First-principles data

Compound, Symmetry, System, Method, Remark, Result
trigonal MgHgBeS₃, "P3m1, #156", "(112̄0) facet, 7.7 Å thick film", PBEsol, -, ionisation energy 5.84 eV
hexagonal HfTe, "P6̄m2, #187", "(112̄0) facet, 5.5 Å thick film", r2SCAN, -, "near-Fermi-level density of states (DOS, window half-width ≈ 0.2 eV) 0.688 states/eV per atom"
tetragonal InCrFBr₂, "P4/mmm, #123", "neutral vacant indium site (Va_In), 30 atoms/cell", HSE06, -, total magnetization of the cell 23 μB; max. atomic spin moment ms 3.260 μB
trigonal ordered GaP₀.₈₇₅As₀.₁₂₅, "P3m1, #156", "zinc substituting for gallium (Zn_Ga) (site 6 of 8), sublattice concentration 1/24", r2SCAN, -, theoretical max. energy gap near EF 1.330 eV; theoretical electronic gap between occupied and empty levels 0.000 eV
GeS2O8, C2/m, "neutral Li interstitial, 33-atom cell, from the pure elements", rVV10, -, E_f -3.13 eV
InP, -, "slab cut parallel to the (100) plane, approximately 14 Å thick, with Sb on the outermost P sites", LDA, doubtful: the gap is so narrow that the bands may be crossed or inverted, theoretical Eg 0.11 eV
tetragonal Pt₄Ag₅, "I4/mmm, #139", "(100) facet, 8.5 Å thick film", HSE06, doubtful, work function 4.55 eV
HT-TiPtGe, -, "(001) facet, 11.2 Å thick film", MACE-MPA-0 (machine-learned potential), -, specific surface energy 1.75 J m-2
tetragonal ScPt₅Si, "P4/mmm, #123", "neutral platinum antisite on the silicon site (Pt_Si), 28-atom host supercell, chemical potentials taken from the elemental phases", TM, doubtful: it includes the strain energy of another functional's geometry, E_f 4.27 eV
orthorhombic ordered W₀.₂₅Mo₀.₇₅C, "Pmn2₁, #31", "(100) facet, 5.8 Å thick film", r2SCAN, -, work function 4.38 eV
monoclinic La₂NiPtO₆, "C2/m, #12", "neutral hydrogen interstitial defect (Hᵢ), 30-atom host supercell, chemical potentials taken from the elemental phases", HSE06, not the ground state, E_f 1.12 eV
tetragonal ScRh₄, "I4/m, #87", -, SCAN+rVV10, -, "near-Fermi-level density of states (DOS, window half-width ≈ 0.2 eV) 0.910 states/eV per atom"